{"formula": "Si (elemental silicon)", "case": "Os interstitial, charge -1, spin 1/2, about D2d symmetry, nucleus: Si with 4 Si at 2.35 to 2.36 Å, 5.95 Å from the atom with the most spin, mean of 8 alike", "xc": "PBEsol on HSE06 geometries", "integrated spin magnetization in the atom's Voronoi volume [electrons]": 0.007}
{"formula": "β-trisilicon tetranitride", "case": "N-site As, charge -3, spin 1/2, on the N site with 3 Si at a mean 1.74 Å, about C1 symmetry, nucleus: Si with 4 N at 1.75 to 1.79 Å, 2.63 Å from the atom with the most spin", "xc": "DD-PBE0 on HSE06 geometries", "remark": "this charge is never the stable one", "integrated spin magnetization in the atom's Voronoi volume [electrons]": 0.031}
{"formula": "4H-SiC", "sg": "P63mc", "case": "interstitial O, 4H polytype, charge -1, spin 1/2, about Cs symmetry, nucleus: Si with 1 O at 1.63 Å and 3 C at 1.86 to 1.88 Å, with the most spin", "xc": "DD-PBE0 on HSE06 geometries", "remark": "this charge is never the stable one; probably depends on the cell's size", "integrated spin magnetization in the atom's Voronoi volume [electrons]": 0.181}
{"formula": "baddeleyite-type hafnium dioxide", "case": "Co interstitial, charge +2, spin 1/2, about Ci symmetry, nucleus: Hf with 7 O at 2.02 to 2.27 Å, 3.29 Å from the atom with the most spin, mean of 2 alike", "xc": "PBEsol on HSE06 geometries", "integrated spin magnetization in the atom's Voronoi volume [electrons]": 0.000}
{"formula": "low quartz (silicon dioxide)", "case": "Si-site Sn next to an O vacancy, charge +1, spin 1/2, about C1 symmetry, nucleus: Si with 4 O at 1.60 to 1.62 Å, 3.29 Å from the atom with the most spin", "xc": "HSE06", "remark": "this charge is never the stable one", "integrated spin magnetization in the atom's Voronoi volume [electrons]": 0.005, "s-orbital spin population in the atom's PAW sphere [electrons]": 0.002, "p-orbital spin population in the atom's PAW sphere [electrons]": 0.004, "atomic d spin population ρd (PAW sphere) [electrons]": 0.002}